Calculated properties

compound & symmetry & system & theory & remark & result \\
\hline
W & Im-3m, no. 229 & randomly distributed B interstitials, 12.0 per 100 lattice sites & DFT (PBEsol) & - & typical B–B nearest-neighbor distance 3.44 Å; typical nearest-neighbor distance from B to W 2.02 Å; typical W–W nearest-neighbor distance 2.63 Å \\
Cu$_3$Al & Pmmn, no. 59 & isolated 0.21 nm thick (100) slab, with the a axis shorter than b, 1 atomic layer, 300 K, current along [010] & DFT (r2SCAN) & not checked against measurements & ballistic-limit G/W 3.78 G₀/nm; specific ballistic conductance G$_b$/A 1.40 ×10¹⁵ S/m²; bulk-normalized ballistic conductance per area 1.48; electrical conductivity normalized to the bulk value for the same constant relaxation time 1.44 \\
dissociation of adsorbed CH$_2$CCHCCH into adsorbed CHCCHCCH and H on Mo(110) & - & - & harmonic transition-state theory on optB88-vdW//rev-vdW-DF2 & the same calculation in rev-vdW-DF2 missed its lab check on barriers & log10(k$_1$/s⁻¹), forward step, T = 200 °C 11.2; log10(k$_1$/s⁻¹), forward step, T = 300 °C 11.6; log10(k$_1$/s⁻¹), forward step, T = 400 °C 11.9; log10 of the reverse reaction rate per site in s⁻¹ at unit coverages and 300 °C 4.9; log10 of the probability of reaction per surface impingement from the gas at 300 °C 0.0 \\
gaseous Si(CH2SiMe3)F3 & - & name: trifluoro(trimethylsilylmethyl)silane & ωB97X-D3(BJ) & - & vibrational zero-point energy 4.057 eV \\
gaseous CrF5⁻ & - & triplet, anion of: chromium pentafluoride & ωB97X-D3(BJ) & - & shortest central atom–ligand distance d(Cr–F) 1.734 Å; center-to-ligand d$_{max}$(Cr–F) 1.833 Å; smallest fluorine–chromium–fluorine angle 90 deg; max. bond angle F-Cr-F 180 deg \\
the reaction NH2* + O* → NH* + OH* on Al-terminated Al3Ti(110) & - & - & optB88-vdW//rev-vdW-DF2 & not checked against measurements & ΔE of reaction with adsorbates at infinite separation 0.58 eV \\
cubic Y2O3 & Ia-3 & N on O's site, charge +2, spin 1/2, about C1 symmetry, nucleus: Y with 5 O at 2.17 to 2.28 Å and 1 N at 2.55 Å, 2.55 Å from the atom with the most spin, mean of 2 alike & r2SCAN on HSE06 geometries & the isotropic part lacks core polarization & isotropic HFCC of ⁸⁹Y -14.1 MHz; ⁸⁹Y uniaxial hyperfine constant (A∥ − a$_{iso}$)/2 -3.25 MHz \\
h-BN-like Al$_{0.75}$Sc$_{0.25}$N with 8.33% B substitution on the cation sublattice, layers constrained to be planar & - & clamped to the wurtzite phase's (0001) plane at 0% biaxial strain, one quasi-random Al32Sc12B4N48 cell & DFT (r2SCAN) & not checked against measurements & lattice constant a 3.210 Å; c-axis lattice parameter 4.578 Å \\
polar o-phase (Pca21) HfO$_2$ (100) film with 12 layers of metal ions and vacuum on both sides & - & polar axis c, bare & PBEsol on r2SCAN+rVV10 geometries & not checked against measurements & γ$_{surf}$ (mean of both faces) 1.6 J m-2; ΔE vs. bulk monoclinic (P21/c) 275.2 meV per cation; ΔE$_{bulk}$ of the parent phase relative to the m-phase (P21/c) 60.0 meV per cation; magnitude of the vacuum-level step across the film 0.00 eV \\
gaseous Si(vinyl)Cl3⁺ & - & doublet, cation of: trichloro(vinyl)silane & ωB97X-D3(BJ) & - & vibrational zero-point energy 1.267 eV \\
tricarbonyl(2,3-dimethylbutadiene)ruthenium adsorbed on Si(100)-(2×1), with one Cl on each dimer atom & - & coverage 0.85 per nm², intact & r2SCAN+rVV10 & - & deformation energy of the surface 0.00 eV; energy cost of distorting the adsorbate from its free geometry to its adsorbed geometry 0.00 eV; interaction energy between the deformed adsorbate and the deformed surface -0.50 eV; E$_c$^nl contribution to E$_{ads}$ -0.38 eV \\
4H-SiC & - & Cd$_\text{C}$, on the 2b site with 4 Si neighbours at a mean 1.88 Å, with the pure elements as reservoirs & hybrid DFT (HSE06) & not checked against measurements & defect formation energy at mid-gap 9.85 eV; equilibrium charge state for a mid-gap Fermi level 1 e; formation energy at the VBM for charge state +4 5.37 eV; formation energy at the VBM for charge state +3 5.85 eV; formation energy at the VBM for charge state +2 6.86 eV; formation energy at the VBM for charge state +1 8.28 eV \\
H$_3$PO$_4$ + Te(GeH$_3$)(GeH$_2$OH) reaction yielding P(O)(OH)$_2$(OGeH$_2$OH) + TeH(GeH$_3$) in water & - & undissociated molecules at 1 mol/L in pure water, no explicit solvent & ωB97M-V/C-PCM//B3LYP-D4 & checked against only a few measurements & ΔG at 25 °C 14.0 kJ/mol \\
bare Ru(0001) surface & - & Hf atom (bonded to 4 Br, and to 4 Ru of the surface) of intact adsorbed HfBr4, coverage 0.99 per nm² & PBEsol ΔSCF on r2SCAN+rVV10 geometries & not checked against measurements; less sure for a transition metal in a compound & ΔBE(Hf 4f7/2) vs. Hf bonded to 4 Br in gas-phase HfBr$_4$, after adding the work function Φ of the adsorbate-free surface -3.19 eV \\
hydroxylated m-ZrO$_2$(-111) surface (4.5 bridging OH/nm²) & - & reaction C6H11O* + H* → C6H12O at a full inhibitor layer of 3-hexyne (bound by hexyne + H* → C6H11*; 3.0 per nm²), 1.33 nm² cell & transition-state theory on HSE06-D3(BJ)//r2SCAN+rVV10 & r2SCAN+rVV10 missed its lab check on layers' densities and losses & Arrhenius activation energy of the forward reaction at 250 °C 1.19 eV; log10 of the forward rate coefficient in s⁻¹ at 250 °C 1.9; log10 of the back-reaction rate constant in s⁻¹ at 250 °C 12.0; Arrhenius-form activation energy for release of the gaseous product from the surface at 250 °C 1.13 eV; log10 k$_{des}$ (k$_{des}$ in s⁻¹) for the gaseous product at 250 °C 7.6 \\
Ta-substituted 2H-WS$_2$ (P63/mmc, 3.12% of W replaced, N_Ta = 5.7×10²⁰ cm⁻³) & - & bulk layered crystal, periodic array of neutral dopants, at the undoped r2SCAN+rVV10 lattice, no spin-orbit coupling & LAK on r2SCAN+rVV10 geometries & the same calculation in HSE06 missed its lab check & hole optical mass 0.758 m_0; unscreened free-carrier plasma energy 1.02 eV \\
gas-phase dissociative ionization e⁻ + AsH2(tBu) → AsH2⁺ + tBu + 2 e⁻ & - & - & B2GP-PLYP-D3(BJ)//ωB97X-D3(BJ) & not checked against measurements & 0 K thermochemical limit for the reaction 11.73 eV \\
reaction H2O* → OH* + H* on Si-terminated CoSi2(111) precovered with 5.4 SiCl per nm² & - & 1.12 nm² cell & rev-vdW-DF2 & not checked against measurements & ΔE of reaction with adsorbates at infinite separation -0.45 eV \\
amorphous In-Zn oxide (In:Zn = 1:2) & - & O atom (neighbours Zn at 1.95 Å (which has 4 O), Zn at 1.95 Å (3 O), Zn at 2.07 Å (4 O), In at 2.09 Å (5 O); 2.42 Å from the defect) at interstitial H (charge 0; as H on metal; nearest metals Zn at 1.7 Å, Zn at 1.8 Å, In at 2.8 Å, Zn at 2.9 Å and Zn at 3.3 Å) & DFT (r2SCAN) & a learned potential made the glass; the structure isn't a minimum in HSE06; this form is never the stable one in HSE06 & s-projected atomic spin population (PAW sphere) 0.003 electrons; p spin population ρ$_p$ inside the atom's PAW sphere 0.085 electrons \\
Cu & Fm-3m, no. 225 & densely packed, square-faceted A step on the (111) facet, unreconstructed, one layer high, from the vicinal (557) surface with terraces 12.4 Å wide & r2SCAN+rVV10 on rescaled PBEsol geometries & this method missed its lab check & E$_{step}$ per period along the step 330 meV; ledge energy per unit length 130.8 meV/Å \\
amorphous In-Ga-Zn oxide (In:Ga:Zn = 2:1:1) & - & In atom (bonded to 5 O and 1 H; to 6 O without the defect; 1.89 Å from the defect) at an O vacancy holding two H (charge 0; as two H on metals; the missing O was bonded to 1 In, 1 Ga and 1 Zn; nearest metals Zn at 1.5 Å, Ga at 2.0 Å, In at 2.2 Å, Ga at 2.8 Å and Zn at 3.7 Å) & HSE06 on r2SCAN geometries & such values missed their lab check, which had only other elements; a learned potential made the glass & C_Q (e²qQ/h) of ¹¹⁵In 172 MHz \\
amorphous SiO$_2$ slab terminated with 2.1 O-Si(CH3)3 and 2.1 OH per nm² of surface & - & band of the rock of CH3 bonded to Si (mixed with the antisymmetric Si-C stretch of CH3 bonded to Si; motion of the slab's own bonds; the 3rd highest in wavenumber of 3 such; 10 modes per cell), 1.5 nm² cell & DFT (PBEsol) & not checked against measurements; one small patch, and a learned potential made the glass; less sure, as it couples to atoms that were held; rough, from few k-points & I$_{IR}$ per cell (in-plane, x + y) 210 km/mol \\
a-InGaZnO (In:Ga:Zn = 5:1:3) & - & Ga atom (neighbours O at 1.89, 1.89, 1.99 and 2.02 Å; H at 1.71 Å; nearest metal In at 3.01 Å; 1.71 Å from the defect) at an O vacancy holding one H (charge +1; as H on metal; the missing O was bonded to 1 Ga and 2 Zn; nearest metals Ga at 1.8 Å, Zn at 2.0 Å, Zn at 2.3 Å, Zn at 2.9 Å and Zn at 3.2 Å) & r2SCAN ΔSCF & not checked against measurements; a learned potential made the glass; without the cell's charged background, about 0.2 eV higher per unit of positive charge & ΔE$_B$(Ga 2p) with respect to the pristine-film Ga average 0.60 eV \\
amorphous In-Ga-Zn oxide (In:Ga:Zn = 1:1:4) & - & In atom (bonded to 6 O; 2.72 Å from the defect) at interstitial H (charge -1; as a hydroxyl; nearest metals Ga at 2.5 Å, In at 2.5 Å, In at 2.6 Å, In at 2.7 Å and Zn at 2.8 Å) & HSE06 on r2SCAN geometries & such values missed their lab check, which had only other elements; a learned potential made the glass; it may ionize in a larger cell; metals trap two of the electrons, and in HSE06 such forms are almost never as stable as charge +1; includes a lasting rearrangement of the glass & C_Q (e²qQ/h) of ¹¹⁵In 173 MHz \\